Calculated properties

| Compound | Symmetry | System | Method | Remark | Formation enthalpy [eV] |
|---|---|---|---|---|---|
| Ga4AlSb5 | Cm | neutral Sb vacancy (site 1 of 5), 30-atom cell, from the pure elements | DFT (LDA) | doubtful: it includes the strain energy of another functional's geometry | 3.1 |
| Ca2 Pb1 | Pnma, orthorhombic | V_Ca^{×} defect (4-fold site), 24-atom cell, Pb-rich | DFT-PBEsol | - | 0.8 |
| Ca1 Mo1 N4 Sr2 | Pmn21, orthorhombic | Ca_Sr^{×} defect, 32-atom cell, from the pure elements | DFT-PBEsol | - | -0.3 |
| VMo2 | I4/mmm | neutral Mo vacancy, 27-atom cell, Mo-rich | r2SCAN+SOC | doubtful: it includes the strain energy of another functional's geometry | 4.1 |
| As1 In8 P6 Sb1 | Pm, monoclinic | Sb_In^{×} defect (site 3 of 8), 32-atom cell, from the pure elements | BLYP+D3 | doubtful: it includes the strain energy of another functional's geometry | 1.6 |
| Ni2 Pd1 Pt1 | P4/mmm, tetragonal | V_Ni^{×} defect, 32-atom cell, from the pure elements | DFT-PBEsol | - | 1.2 |
| C3 Ge3 Si4 Sn2 | P1, triclinic | V_C^{×} defect (next to 3 Si and 1 Sn), 24-atom cell, from the pure elements | PET-OMat-S (machine-learned potential) | - | 0.2 |
| Ti3MoAl2 | P-3m1 | neutral Mo-on-Al antisite, 54-atom cell, from the pure elements | PET-MAD-S 1.6 (machine-learned potential) | - | 0.1 |